DFT results

BaSr2ZrSn2O9 in P3m1 was studied in DFT (LDA), where its theoretical band gap equals 2.95 eV.